First-principles data

r2SCAN meta-GGA gives Rh3Ru [Pm-3m, no. 221] a ρ_calc of 12.46 g/cm^3, a ⟨dNN⟩ of 2.683 Å, a cell length a of 3.794 Å and a Ru-site bond length averaged over the 12 nearest neighbours of 2.683 Å.
r2SCAN meta-GGA gives Tl2In3P3S3 [Pm] a ρ_calc of 5.182 g/cm^3, a ⟨dNN⟩ of 2.504 Å, a cell length a of 5.885 Å, a lattice parameter b of 4.141 Å, a c-axis length of 12.39 Å and a ∠(a, c) of the conventional cell of 90.33 °.
HSE06 hybrid DFT predicts that Pb2H2O2ClBr [P3m1, no. 156] has a ρ_calc of 5.924 g/cm^3, a ⟨dNN⟩ of 1.825 Å, a cell length a of 4.216 Å, a c-axis length of 10.27 Å and a Pb-site bond length averaged over the 3 nearest neighbours of 2.514 Å.
r2SCAN meta-GGA predicts that Ga5P4As [R3m] has a ρ_calc of 4.385 g/cm^3, a ⟨dNN⟩ of 2.367 Å, a cell length a of 3.885 Å, a c-axis length of 47.59 Å and an As-site bond length averaged over the 4 nearest neighbours of 2.417 Å.
r2SCAN meta-GGA gives Mg2NbAg3 [P4/mmm] a ρ_calc of 7.280 g/cm^3, a ⟨dNN⟩ of 2.877 Å, a cell length a of 2.993 Å, a c-axis length of 11.84 Å and an Ag-site bond length averaged over the 12 nearest neighbours of 2.927 Å.
r2SCAN meta-GGA gives W2RuNi [I4/mmm, no. 139] a ρ_calc of 15.74 g/cm^3, a ⟨dNN⟩ of 2.698 Å, a cell length a of 3.820 Å, a c-axis length of 7.623 Å and a Ni-site bond length averaged over the 12 nearest neighbours of 2.699 Å.
r2SCAN meta-GGA gives Rh2Cu3Al3 [P-62m, no. 189] a ρ_calc of 7.319 g/cm^3, a ⟨dNN⟩ of 2.494 Å, a cell length a of 6.674 Å, a c-axis length of 2.808 Å and a Rh-site bond length averaged over the 11 nearest neighbours of 2.605 Å.
r2SCAN meta-GGA predicts that Ga3Al5 [Cmmm, no. 65] has a ρ_calc of 4.357 g/cm^3.
r2SCAN meta-GGA gives CsRbAl2S4 [C2] a ρ_calc of 2.766 g/cm^3, a ⟨dNN⟩ of 2.595 Å, a cell length a of 7.469 Å, a lattice parameter b of 12.11 Å, a c-axis length of 5.766 Å and a ∠(a, c) of the conventional cell of 112.7 °.
r2SCAN meta-GGA predicts that LiScSe2 [P-3m1, no. 164] has a ρ_calc of 4.221 g/cm^3, a ⟨dNN⟩ of 2.729 Å, a cell length a of 3.827 Å, a c-axis length of 6.510 Å and a Se-site bond length averaged over the 6 nearest neighbours of 2.744 Å.
r2SCAN meta-GGA gives TaMo5 [Cmmm, no. 65] a ρ_calc of 11.45 g/cm^3, a ⟨dNN⟩ of 2.735 Å, a cell length a of 4.487 Å, a lattice parameter b of 9.536 Å, a c-axis length of 4.480 Å and a Mo-site bond length averaged over the 8 nearest neighbours of 2.746 Å.
DFT (PBEsol) predicts that Sr2AlTaO6 [C2/m, no. 12] has a ρ_calc of 6.785 g/cm^3, a cell length a of 9.516 Å, a lattice parameter b of 5.494 Å, a c-axis length of 5.495 Å, a ∠(a, c) of the conventional cell of 125.3 ° and an Al-site bond length averaged over the 6 nearest neighbours of 1.909 Å.